Calculated properties

At the level of a mean-field microkinetic model on optB88-vdW//rev-vdW-DF2 (worse than guessing on published processes), thermal ALD of Ir on Ir(211) from Ir(acac)3, then N2H4 (doses: 10 Pa for 2 s then 100 Pa for 10 s, with 5 s purges, acac: acetylacetonate) (remark: this model missed its lab check; every site acts as a step edge in the model; the model has no sink for the precursor's carbon, so any that stays limits growth; self-limited growth, with solid C favoured) shows a net growth per cycle of iridium at a deposition temperature of 300 °C of 0.60 atoms/nm².